When the gas-phase dissociative ionization e⁻ + Fe(CO)3(NCMe) → Fe(CO)3 + MeCN⁺ + 2 e⁻ (NCMe: acetonitrile) is calculated with ωB97M-V//ωB97X-D3(BJ) (remark: not checked against measurements), the 0 K thermochemical threshold energy is 13.03 eV. We ran ωB97M-V//ωB97X-D3(BJ) on the reaction AlHCl(g) + e⁻ → AlCl⁺(g) + H(g) + 2e⁻ (remark: not checked against measurements) and found that its 0 K thermochemical threshold energy is 10.63 eV. When the gas-phase dissociative ionization e⁻ + LaMeCl2 → LaMeCl + Cl⁺ + 2 e⁻ is calculated with r²SCAN-D4//ωB97X-D3(BJ) (remark: not checked against measurements), the 0 K thermochemical threshold energy is 18.28 eV. We ran r²SCAN-D4//ωB97X-D3(BJ) on gas-phase negative ion formation via e⁻ + RhH2F → RhHF + H⁻ (remark: not checked against measurements; a species has a lower, rearranged form) and found that its 0 K thermochemical threshold energy is 2.18 eV. We ran r²SCAN-D4//ωB97X-D3(BJ) on the gas-phase dissociative ionization e⁻ + IrCp(NCMe) → Ir(NCMe)⁺ + Cp + 2 e⁻ (NCMe: acetonitrile) (remark: not checked against measurements) and found that its 0 K thermochemical threshold energy is 10.63 eV. We ran PBE0-D3(BJ)//ωB97X-D3(BJ) on the gas-phase dissociative electron attachment e⁻ + MoCp2(OMe)2 → MoCp(OMe)2 + Cp⁻ (remark: not checked against measurements) and found that its 0 K thermochemical threshold energy is 0.53 eV. We ran B2GP-PLYP-D3(BJ)//ωB97X-D3(BJ) on the reaction HSCH2CH2SH(g) + e⁻ → HSCH2CH2S⁺(g, rearranged) + H⁻(g) + e⁻ (parent molecule: 1,2-ethanedithiol) (remark: not checked against measurements) and found that its 0 K thermochemical threshold energy is 9.70 eV. We ran PBE0-D3(BJ)//ωB97X-D3(BJ) on the gas-phase ion-pair formation e⁻ + AlHEt2 → AlEt2⁺ + H⁻ + e⁻ (remark: not checked against measurements) and found that its 0 K thermochemical threshold energy is 8.88 eV. When the gas-phase dissociative electron attachment e⁻ + HCl → Cl⁻ + H is calculated with ωB97M-V//ωB97X-D3(BJ) (remark: not checked against measurements), the 0 K thermochemical threshold energy is 0.81 eV. We ran PBE0-D3(BJ)//ωB97X-D3(BJ) on the gas-phase ion-pair formation e⁻ + AlMe(NEt2) → AlMe⁺ + NEt2⁻ + e⁻ (remark: not checked against measurements) and found that its 0 K thermochemical threshold energy is 9.42 eV. We ran ωB97M-V//ωB97X-D3(BJ) on the gas-phase dissociative ionization e⁻ + Mo(CO)5(CNMe) → Mo(CO)4(CNMe)⁺ + CO + 2 e⁻ (CNMe: methyl isocyanide) (remark: not checked against measurements; far from the other functionals) and found that its 0 K thermochemical threshold energy is 8.58 eV. We ran r²SCAN-D4//ωB97X-D3(BJ) on the electron-induced loss of a singly charged fluorine cation from gas-phase WF(NH2) leaving neutral W(NH2) and 2 free electrons (remark: not checked against measurements; a ground state's spin is unsure) and found that its 0 K thermochemical threshold energy is 23.64 eV. When the gas-phase dissociative electron attachment e⁻ + Ru(NMe2)3 → Ru(NMe2)2 + NMe2⁻ is calculated with PBE0-D3(BJ)//ωB97X-D3(BJ) (remark: not checked against measurements), the 0 K thermochemical threshold energy is 2.59 eV. When the gas-phase dissociative electron attachment e⁻ + MoCp2(OMe)2 → MoCp2(OMe) + OCH3⁻ is calculated with B2GP-PLYP-D3(BJ)//ωB97X-D3(BJ) (remark: not checked against measurements), the 0 K thermochemical threshold energy is 1.04 eV. We ran ωB97M-V//ωB97X-D3(BJ) on the gas-phase dissociative ionization e⁻ + Si(allyl)Me3 → Si(allyl)Me2 + CH3⁺ + 2 e⁻ (remark: not checked against measurements) and found that its 0 K thermochemical threshold energy is 13.58 eV. We ran r²SCAN-D4//ωB97X-D3(BJ) on the gas-phase dissociative electron attachment e⁻ + GeEtCl → GeCl + C2H5⁻ (remark: not checked against measurements) and found that its 0 K thermochemical threshold energy is 2.77 eV.